Calculated properties

formula, space group, system, functional, remark, result, observed
TlRuCrO6, P-31m, -, r2SCAN, -, density of states within about 0.4 eV of the Fermi level 0.392 states/eV per atom; spin polarisation near the Fermi level 26.85 %; largest spin moment on one atom 2.007 μB; energy relative to the P312 order 10.19 meV/atom, -
Ta3SnSe6Te2, #156, at p = 4.5 GPa, LDA+SOC, -, density of states within about 0.4 eV of the Fermi level 0.537 states/eV per atom, -
Zr2FeIr, P4/mmm, spins parallel, SCAN+rVV10, -, density of states within about 0.4 eV of the Fermi level 0.605 states/eV per atom; spin polarisation near the Fermi level 17.70 %; largest spin moment on one atom 1.642 μB, -
Fe7Co3PdNi3, P4mm, +5.4% shear strain between [001] and [100], PBEsol, -, density of states within about 0.4 eV of the Fermi level 0.977 states/eV per atom; spin polarisation near the Fermi level -46.38 %; largest spin moment on one atom 2.772 μB; energy relative to the unstrained cell 12.45 meV/atom; shear stress 6.470 GPa, -
copper(II) aluminate, #227, at p = 9 GPa, OFR2, -, density of states within about 0.4 eV of the Fermi level 0.441 states/eV per atom; spin polarisation near the Fermi level -82.92 %; largest spin moment on one atom 0.648 μB, -
Pd2AlSi, P21/c, -, HISS+SOC, -, density of states within about 0.4 eV of the Fermi level 0.178 states/eV per atom, -
FeMnYSi2, #22, at p = 6 GPa, LDA, -, density of states within about 0.4 eV of the Fermi level 0.853 states/eV per atom; spin polarisation near the Fermi level -28.48 %; largest spin moment on one atom 1.588 μB, -
TiVWCo9, R3m, -3.6% biaxial strain in the (11-20) plane, PBEsol, -, "density of states within about 0.4 eV of the Fermi level 1.077 states/eV per atom; energy relative to the unstrained cell 49.36 meV/atom; mean in-plane stress, positive in tension -20.53 GPa", -
Al3P2As, C2/m, C2/m order, BEEF-vdW, -, density of states within about 0.4 eV of the Fermi level 0.325 states/eV per atom; energy relative to the Immm order -0.069 meV/atom, -
Mn2Rh5Cu, I4/mmm, at 8 GPa, PBEsol, not the ground state, density of states within about 0.4 eV of the Fermi level 1.207 states/eV per atom; largest spin moment on one atom 2.812 μB, -
Cu7W6, #166, -, LDA, -, density of states within about 0.4 eV of the Fermi level 0.722 states/eV per atom, -
TaHfZr2C2N2, #12, lattice parameters set to Ti2HfTaC2N2 values, PBEsol, -, density of states within about 0.4 eV of the Fermi level 0.257 states/eV per atom, -
CuRuAl2, P4/mmm, -, MS-PBEl, -, density of states within about 0.4 eV of the Fermi level 0.422 states/eV per atom, -
Co12NbTaTi2, #123, "ε_[100] = +0.8%, uniaxial", PBEsol, -, "density of states within about 0.4 eV of the Fermi level 1.259 states/eV per atom; energy relative to the unstrained cell 0.464 meV/atom; uniaxial stress, positive in tension 1.788 GPa", -
In2Pu, #65, -, PBEsol+SOC, not the ground state, "density of states within about 0.4 eV of the Fermi level 1.909 states/eV per atom; largest spin moment on one atom 4.732 μB; largest orbital moment on one atom, in size 2.301 μB", -
L12 Pd3Fe, -, ferromagnetic (110) sheets with alternating magnetization, PBEsol, -, density of states within about 0.4 eV of the Fermi level 1.017 states/eV per atom; largest spin moment on one atom 3.248 μB; energy relative to the ferromagnetic start 47.13 meV per Fe atom, "Pd3Fe (Cu3Au type, Pm-3m): ordered moment 2.86 μB (for Fe)"